VCu2(11-20) in P6/mmm, 8.3 Å film | DFT-HSE06 | density of states within about 0.2 eV of the Fermi level: 0.626 states/eV per atom
W5Mo4(101) in I4/mmm, 11.9 Å film | DFT-HSE06 | density of states within about 0.2 eV of the Fermi level: 0.585 states/eV per atom
AgAl6 in I4/mmm | DFT-r2SCAN | density of states within about 0.2 eV of the Fermi level: 0.328 states/eV per atom
LaOsGe3 in I4mm | DFT-HSE06 | density of states within about 0.2 eV of the Fermi level: 0.304 states/eV per atom
MgAg8In2(100) in C2/m, 7.2 Å film | DFT-PBEsol (remark: doubtful) | density of states within about 0.2 eV of the Fermi level: 0.309 states/eV per atom
Hf2TaAu in P4/mmm | DFT-PBEsol | density of states within about 0.2 eV of the Fermi level: 0.894 states/eV per atom | mean Fermi velocity: 4.292 10⁵ m/s | elastic constant C11: 172.4 GPa | elastic constant C12: 172.4 GPa | elastic constant C13: 136.6 GPa | elastic constant C33: 156.5 GPa
TaPt2(110) in I4/mmm, 7.2 Å film | AM05 | density of states within about 0.2 eV of the Fermi level: 0.557 states/eV per atom
sodium ozonide (NaO3) in Imm2 | PBEsol+D3(BJ) | density of states within about 0.2 eV of the Fermi level: 0.344 states/eV per atom | mean Fermi velocity: 2.186 10⁵ m/s